reaction Rh(EtCp)(cod)* → Rh(cyclo[CCH2CH2CHCHCH2CH2CH])(EtCp)* + H* on Rh(211) precovered with 1.1 (EtCp) per nm², 1.78 nm² cell, cod: 1,5-cyclooctadiene
functional: rev-vdW-DF2
remark: DFT didn't follow the whole path
dTS(C-H), breaking bond: 1.55 angstrom
imaginary frequency of the transition state (magnitude, rigid slab): 763 cm^-1
net charge on the adsorbate at the saddle point (Bader partitioning): -0.46 e
zero-point vibrational energy correction to the forward reaction barrier: -0.19 eV